compound  symmetry  system  theory  remark  result
rutile GeO2  P42/mnm  As on Ge's site, charge +1, no free-carrier scattering, averaged over directions  PBEsol (partly with r²SCAN force constants) + T-matrix and Boltzmann transport  the same calculation in r2SCAN missed its lab check on dopants that give free carriers; the defect's scattering is probably a little low; the change in the bonds probably reaches beyond the atoms calculated  threshold defect concentration (lowering the lattice thermal conductivity at 300 K by 10%) 3.2e+20 cm⁻³
bixbyite In2O3  -  Ga_In defect, In(S6) site, q = +2, without phonon-carrier scattering  HSE06 (partly with r²SCAN force constants) + T-matrix and Boltzmann transport  the same calculation in r2SCAN missed its lab check on dopants that give free carriers; the defect's scattering is probably a little low; rough, as an atom is too loosely held to be harmonic  threshold defect concentration (lowering the lattice thermal conductivity at 300 K by 10%) 2.1e+19 cm⁻³; threshold defect concentration (lowering the lattice thermal conductivity at 300 K by 50%) 4e+20 cm⁻³
zinc-blende BP  F-43m  interstitial Si, neutral  HSE06 (partly with r²SCAN force constants) + T-matrix and Boltzmann transport  the same calculation in r2SCAN missed its lab check; from a small supercell, whose images affect the defect strongly  threshold defect concentration (lowering the lattice thermal conductivity at 300 K by 10%) 1.7e+18 cm⁻³; threshold defect concentration (lowering the lattice thermal conductivity at 300 K by 50%) 3.3e+19 cm⁻³
zinc-blende GeSi  -  Zn_Ge defect, ordered model, q = -2, without phonon-carrier scattering  HSE06 (partly with r²SCAN force constants) + T-matrix and Boltzmann transport  the same calculation in r2SCAN missed its lab check on dopants that give free carriers; the real, disordered material conducts heat much less well  threshold defect concentration (lowering the lattice thermal conductivity at 300 K by 10%) 1.5e+19 cm⁻³; threshold defect concentration (lowering the lattice thermal conductivity at 300 K by 50%) 2.4e+20 cm⁻³
wurtzite GaN  P63mc  Si_Ga defect, direction-averaged, defect charge +1, carrier-phonon scattering not included  HSE06 (partly with r²SCAN force constants) + T-matrix and Boltzmann transport  the same calculation in r2SCAN missed its lab check on dopants that give free carriers; the defect's scattering is probably a little low  threshold defect concentration (lowering the lattice thermal conductivity at 300 K by 10%) 1.6e+19 cm⁻³; threshold defect concentration (lowering the lattice thermal conductivity at 300 K by 50%) 3.6e+20 cm⁻³
wurtzite AlN  -  Be_Al defect, direction-averaged, defect charge -1, carrier-phonon scattering not included  HSE06 (partly with r²SCAN force constants) + T-matrix and Boltzmann transport  the same calculation in r2SCAN missed its lab check on dopants that give free carriers; the defect's scattering is probably a little low  threshold defect concentration (lowering the lattice thermal conductivity at 300 K by 10%) 3.1e+19 cm⁻³; threshold defect concentration (lowering the lattice thermal conductivity at 300 K by 50%) 4.8e+20 cm⁻³
beta-CSi  -  Sn_C defect, charge-neutral  r²SCAN + T-matrix and Boltzmann transport  this method missed its lab check; may not be converged in the phonon mesh  threshold defect concentration (lowering the lattice thermal conductivity at 300 K by 10%) 1.6e+18 cm⁻³; threshold defect concentration (lowering the lattice thermal conductivity at 300 K by 50%) 4.2e+19 cm⁻³
cubic diamond (C)  -  Cl_C defect, charge state +1, free-carrier scattering neglected  r²SCAN + T-matrix and Boltzmann transport  this method missed its lab check on dopants that give free carriers  threshold defect concentration (lowering the lattice thermal conductivity at 300 K by 10%) 9.7e+17 cm⁻³; threshold defect concentration (lowering the lattice thermal conductivity at 300 K by 50%) 1.4e+19 cm⁻³
zinc-blende InP  F-43m  Re_In defect, charge-neutral  PBEsol (partly with r²SCAN force constants) + T-matrix and Boltzmann transport  the same calculation in r2SCAN missed its lab check; from a small supercell, whose images affect the defect strongly  threshold defect concentration (lowering the lattice thermal conductivity at 300 K by 10%) 7.3e+18 cm⁻³; threshold defect concentration (lowering the lattice thermal conductivity at 300 K by 50%) 1.2e+20 cm⁻³
β-Ga2O3  -  F_i defect, direction-averaged, defect charge -1, carrier-phonon scattering not included  HSE06 (partly with r²SCAN force constants) + T-matrix and Boltzmann transport  the same calculation in r2SCAN missed its lab check on dopants that give free carriers; the defect's scattering is probably a little low  threshold defect concentration (lowering the lattice thermal conductivity at 300 K by 10%) 8e+19 cm⁻³
diamond-cubic Ge  -  W_Ge defect, charge-neutral, N↑ − N↓ = 2  HSE06 (partly with r²SCAN force constants) + T-matrix and Boltzmann transport  the same calculation in r2SCAN missed its lab check; leaves out scattering by the defect's spin or reorientation; from a small supercell, whose images affect the defect strongly  threshold defect concentration (lowering the lattice thermal conductivity at 300 K by 10%) 7.3e+18 cm⁻³; threshold defect concentration (lowering the lattice thermal conductivity at 300 K by 50%) 1.6e+20 cm⁻³
GaInO4Zn  R3m  Y_Zn defect, orientationally averaged, ordered configuration, +1 charge state, without scattering by free carriers  r²SCAN + T-matrix and Boltzmann transport  this method missed its lab check on dopants that give free carriers; the defect's scattering is probably a little low; the real, disordered material conducts heat much less well  threshold defect concentration (lowering the lattice thermal conductivity at 300 K by 10%) 4.2e+19 cm⁻³; threshold defect concentration (lowering the lattice thermal conductivity at 300 K by 50%) 9e+20 cm⁻³
β-N4Si3  -  C_Si defect, -2 charge state, C relaxed off-center, excluding scattering by free carriers, orientationally averaged  HSE06 (partly with r²SCAN force constants) + T-matrix and Boltzmann transport  the same calculation in r2SCAN missed its lab check on dopants that give free carriers; the defect's scattering is probably a little low; this method makes the pure crystal's conductivity far too high; a defect's relative effect may be much too large  threshold defect concentration (lowering the lattice thermal conductivity at 300 K by 10%) 8.7e+18 cm⁻³; threshold defect concentration (lowering the lattice thermal conductivity at 300 K by 50%) 1.4e+20 cm⁻³
alpha-Al2O3  R-3c  As on Al's site, charge +2, no free-carrier scattering, averaged over directions  HSE06 (partly with r²SCAN force constants) + T-matrix and Boltzmann transport  the same calculation in r2SCAN missed its lab check on dopants that give free carriers; the defect's scattering is probably a little low  threshold defect concentration (lowering the lattice thermal conductivity at 300 K by 10%) 5.2e+19 cm⁻³; threshold defect concentration (lowering the lattice thermal conductivity at 300 K by 50%) 9.7e+20 cm⁻³
zinc-blende AsGa  -  vanadium replacing Ga, charge-neutral, N↑ − N↓ = 2  HSE06 (partly with r²SCAN force constants) + T-matrix and Boltzmann transport  the same calculation in r2SCAN missed its lab check; leaves out scattering by the defect's spin or reorientation; from a small supercell, whose images affect the defect strongly  threshold defect concentration (lowering the lattice thermal conductivity at 300 K by 10%) 3.5e+19 cm⁻³; threshold defect concentration (lowering the lattice thermal conductivity at 300 K by 50%) 5.1e+20 cm⁻³
monoclinic HfO2  P21/c  B on Hf's site, charge -1, B relaxed off the site, like an interstitial beside a vacancy, no free-carrier scattering, averaged over directions  PBEsol (partly with r²SCAN force constants) + T-matrix and Boltzmann transport  the same calculation in r2SCAN missed its lab check on dopants that give free carriers; the defect's scattering is probably a little low; the host's anharmonic force constants fit less well than usual  threshold defect concentration (lowering the lattice thermal conductivity at 300 K by 10%) 2.9e+19 cm⁻³; threshold defect concentration (lowering the lattice thermal conductivity at 300 K by 50%) 4e+20 cm⁻³